Computed values

β-Si3N4 (P63/m), B_Si-C_N complex, nitrogen site having 3 silicon neighbours, mean distance 1.74 Å, excess of spin-up over spin-down worth 1 μB at charge -1 and 0 μB at charge -2, charge -1 relaxed to a metastable form by r2SCAN + one-dimensional multiphonon theory with HSE06 coupling (remark: the pair isn't bound at some charges; from an extrapolated curve; other routes probably dominate; such values missed their lab check badly, and real capture can be far faster) → direct multiphonon capture cross-section at 300 K (hole capture at charge -2) 4.8e-19 cm²
ordered Hf0.5Zr0.5O2 (Pc), Ta_Hf, total spin moment of 0 μB in the +1 charge state and 1 μB in the 0 charge state by DD-r2SCAN + one-dimensional multiphonon theory with HSE06 coupling (remark: the carrier changes its orbital on the way; from an extrapolated curve; near or past the s-wave limit, so it only shows fast capture; such values missed their lab check badly, and real capture can be far faster) → direct multiphonon capture cross-section at 300 K (electron capture at charge +1) 8.9e-14 cm²
monoclinic HfO2 (P21/c), interstitial H next to interstitial O, net spin 1 μB at charge +2 and 0 μB at charge +1, in a metastable form at charge +1 by HSE06 + one-dimensional multiphonon theory (remark: the pair isn't bound at some charges; one vibration describes it poorly; one charge is only metastable; the host also self-traps holes; from an extrapolated curve; such values missed their lab check badly, and real capture can be far faster) → direct multiphonon capture cross-section at 300 K (hole capture at charge +1) 1.9e-18 cm², direct multiphonon capture cross-section at 150 K (hole capture at charge +1) 4.6e-20 cm², direct multiphonon capture cross-section at 450 K (hole capture at charge +1) 1.1e-17 cm², direct multiphonon capture coefficient at 300 K (hole capture at charge +1) 1.2e-11 cm³/s, activation energy of the capture cross-section near 300 K (hole capture at charge +1) 0.12 eV
4H-SiC, Si_C-O_i complex, at a cubic (k) C lattice site, total spin moment 1 μB in the +3 charge state and 0 μB in the +2 charge state by HSE06 + one-dimensional multiphonon theory (remark: one charge is never the lowest (negative U); the repulsion is overstated; such values missed their lab check badly, and real capture can be far faster) → direct multiphonon capture cross-section at 300 K (hole capture at charge +2) 4.9e-21 cm², direct multiphonon capture cross-section at 150 K (hole capture at charge +2) 7.3e-23 cm², direct multiphonon capture cross-section at 450 K (hole capture at charge +2) 3.8e-20 cm², direct multiphonon capture coefficient at 300 K (hole capture at charge +2) 4.5e-14 cm³/s, activation energy of the capture cross-section near 300 K (hole capture at charge +2) 0.14 eV
β-Ga2O3 (C2/m), Hf on Ga's site next to a vacancy of O, on the Ga site with 6 O neighbours at a mean 2.00 Å and the O site with 3 Ga neighbours at a mean 1.87 Å, net spin 1 μB at charge +2 and 0 μB at charge +1, in a metastable form at charge +2 by HSE06 + one-dimensional multiphonon theory (remark: one charge is never the lowest (negative U); the pair isn't bound at some charges; from an extrapolated curve; other routes probably dominate; such values missed their lab check badly, and real capture can be far faster) → direct multiphonon capture cross-section at 300 K (electron capture at charge +2) 1.3e-15 cm², direct multiphonon capture cross-section at 150 K (electron capture at charge +2) 2.4e-16 cm², direct multiphonon capture cross-section at 450 K (electron capture at charge +2) 4.7e-15 cm², direct multiphonon capture coefficient at 300 K (electron capture at charge +2) 2.8e-08 cm³/s, activation energy of the capture cross-section near 300 K (electron capture at charge +2) 0.08 eV